| Crystal | Case | Functional | Remark | net growth per cycle of molybdenum at a deposition temperature of 300 °C [atoms/nm²] | net growth per cycle of molybdenum at a deposition temperature of 400 °C [atoms/nm²] |
|---|---|---|---|---|---|
| thermal ALD of Mo on Mo(110) from MoBr4, then AlH3(N(CH3)3) | doses: 10 Pa for 2 s then 100 Pa for 10 s, with 5 s purges | a mean-field microkinetic model on optB88-vdW//rev-vdW-DF2 (worse than guessing on published processes) | this model missed its lab check; some by-products' volatility is assumed; saturation is unsure, as dense layers rebuild the surface; the cycles deposit an excess of the co-reactant's metal, off the film's composition, with solid C favoured; the co-reactant alone keeps depositing its own metal | 23 | 23 |